Computed values

At the hybrid DFT (HSE06) level, Sc<sub>Hf</sub> in polar orthorhombic HfO<sub>2</sub> in Pca2<sub>1</sub>, no. 29 (charge 0, spin 1/2, about C1 symmetry, nucleus: Hf with 7 O at 2.03 to 2.25 Å, 2.25 Å from the atom with the most spin) (remark: a lower, rearranged state exists; the electron may be partly the host's own; the isotropic part lacks core polarization) shows a principal ¹⁷⁷Hf hyperfine value (smallest in size) of -13.5 MHz, a principal ¹⁷⁷Hf hyperfine value (middle in size) of -14.6 MHz and a principal ¹⁷⁷Hf hyperfine value (largest in size) of -16.2 MHz.
At the hybrid DFT (HSE06) level, the Y<sub>Zr</sub>-W<sub>Hf</sub> complex in HfZrO<sub>4</sub> in Pc, no. 7 (polar orthorhombic phase, Hf and Zr in alternate (001) planes, charge -1, spin 1, about C1 symmetry, nucleus: Hf with 7 O at 2.05 to 2.24 Å, 3.52 Å from the atom with the most spin) (remark: hardly checked against measurements for such a metal; the isotropic part lacks core polarization) shows a principal ¹⁷⁷Hf hyperfine value (smallest in size) of 5.06 MHz, a principal ¹⁷⁷Hf hyperfine value (middle in size) of 5.29 MHz and a principal ¹⁷⁷Hf hyperfine value (largest in size) of 6.12 MHz.
According to hybrid DFT (HSE06), the Ti<sub>Hf</sub>-F<sub>O</sub> complex in hafnon (HfSiO<sub>4</sub>) (charge -1, spin 1, about Cs symmetry, nucleus: Hf with 8 O at 2.10 to 2.31 Å, 3.55 Å from the atom with the most spin) (remark: hardly checked against measurements for such a metal; the isotropic part lacks core polarization) has a principal ¹⁷⁷Hf hyperfine value (smallest in size) of 5.94 MHz, a principal ¹⁷⁷Hf hyperfine value (middle in size) of 6.26 MHz and a principal ¹⁷⁷Hf hyperfine value (largest in size) of 6.56 MHz.